{"formula": "hydroxylated monoclinic HfO2(-111), with 2.3 terminal OH and 2.3 bridging OH per nm²", "case": "surface Hf atom (bonded to 6 O, and to Cl of the adsorbate; 1.8 Å below the adsorbate-free surface's top heavy atom; one of 2 alike) beside intact adsorbed Si(nPr)Cl3, coverage 0.76 per nm²", "xc": "HSE06 ΔSCF on r2SCAN+rVV10 geometries", "remark": "its lab check passed, but had no case like this; its calibration, in a metal, may not carry over; at best metastable, as a reacted form is lower; less sure for a transition metal in a compound", "BE(Hf 4f7/2) relative to E_vac of the surface prior to adsorption (single-line experimental calibration) [eV]": 21.38}
{"formula": "SiO2 (amorphous, Si-CH3 coverage 4.1 nm⁻²)", "case": "Hf atom (bonded to 4 I, and to 2 O of the surface) of intact adsorbed HfI4, coverage 0.69 × 10¹⁴ cm⁻²", "xc": "r2SCAN ΔSCF on r2SCAN+rVV10 geometries", "remark": "its lab check passed, but had no case like this; one small patch, and a learned potential made the glass; its calibration, in a metal, may not carry over; at best metastable, as a reacted form is lower; less sure for a transition metal in a compound", "BE(Hf 4f7/2) relative to E_vac of the surface prior to adsorption (single-line experimental calibration) [eV]": 21.79}